Formula, Case, Method, Remark, Result
HCOOH on CO/Mo(110) at a precoverage of 10.7 CO/nm², in-plane cell area 1.12 nm², RPBE//rev-vdW-DF2, the same calculation in rev-vdW-DF2 missed its lab check on clean surfaces, adsorption energy (negative if bound) 0.69 eV; change in adsorption energy from the clean surface (positive if weaker) 1.36 eV
Si2H6 adsorbed on bare bixbyite In2O3(111), "coverage 0.56 per nm², intact", HSE06-D3//r2SCAN+rVV10, "not checked against measurements; at best metastable, as a reacted form is lower in r2SCAN+rVV10", adsorption energy (negative if bound) -0.81 eV
Si2Cl6* on TaSi2(10-12) (Si-terminated) with 5.2 I per nm² pre-adsorbed, in-plane cell area 1.53 nm², optB88-vdW//rev-vdW-DF2, the same calculation in rev-vdW-DF2 missed its lab check on clean surfaces, adsorption energy (negative if bound) -0.77 eV; change in adsorption energy from the clean surface (positive if weaker) -0.10 eV
"HNMe2 adsorbed on Ge(110), with one H on each top Ge atom", "intact molecule, surface coverage 0.74 nm^-2", ωB97M-V//r2SCAN+rVV10, not checked against measurements, adsorption energy (negative if bound) -0.36 eV
"SiH2(NHtBu)2 adsorbed on bare Si0.5Ge0.5(100), with buckled dimers (p(2×2))", "intact molecule, surface coverage 0.41 nm^-2", HSE06-D3//r2SCAN+rVV10, "the same calculation in r2SCAN+rVV10 missed its lab check; one random arrangement of the alloy; at best metastable, as a reacted form is lower in r2SCAN+rVV10", adsorption energy (negative if bound) -1.80 eV
CF2 adsorbed on the clean GaP(110) surface, "intact molecule, surface coverage 0.80 nm^-2", RPBE-D3//r2SCAN+rVV10, the same calculation in r2SCAN+rVV10 missed its lab check; a bond of the surface opens, adsorption energy (negative if bound) -1.03 eV
NH2 on fluorinated rutile GeO2(110) (5.6 terminal F and 5.6 bridging F per nm²), "intact molecule, surface coverage 0.93 nm^-2", RPBE-D3//r2SCAN+rVV10, not checked against measurements; depends on the slab's thickness, adsorption energy (negative if bound) -0.22 eV
acetylacetone (Hacac) adsorbed on the Rh(100) surface, Hacac: acetylacetone (enol), optB88-vdW//rev-vdW-DF2, the same calculation in rev-vdW-DF2 missed its lab check, "adsorption energy (negative if bound) -2.11 eV; formation energy (against CH4(g), H2O(g) and H2(g)) 3.12 eV"
Ru(CO)5 on Al/Ru-terminated RuAl(110), -, optB88-vdW//rev-vdW-DF2, "the same calculation in rev-vdW-DF2 missed its lab check; a pose with a barely broken bond is lower; some starts fell apart, so it may be short-lived", "adsorption energy (negative if bound) -4.01 eV; formation energy (against Ru(s), CH4(g), H2O(g) and H2(g)) 5.83 eV"
"MoO2Cl2/Mo3Si(110) (Si-terminated, Si precoverage 17.7 nm⁻²)", in-plane cell area 1.35 nm², RPBE//rev-vdW-DF2, "the same calculation in rev-vdW-DF2 missed its lab check on clean surfaces; the surface itself rearranges; the layer rearranges into a higher form than its reference, and a lower one may exist; an adsorbed state may be short-lived; the search may have missed a lower arrangement of the layer", adsorption energy (negative if bound) -1.04 eV
CH3 on O-precovered Ru(10-15) (8.9 O/nm²), in-plane cell area 1.35 nm², RPBE//rev-vdW-DF2, "the same calculation in rev-vdW-DF2 missed its lab check on clean surfaces; the layer rearranges into a higher form than its reference, and a lower one may exist; the search may have missed a lower arrangement of the layer", adsorption energy (negative if bound) -1.36 eV; change in adsorption energy from the clean surface (positive if weaker) 0.76 eV
(CH3)2NNH2 on EtCp-precovered Ir(111) (1.9 EtCp/nm²), in-plane cell area 1.61 nm², rev-vdW-DF2, this method missed its lab check on clean surfaces, adsorption energy (negative if bound) -1.23 eV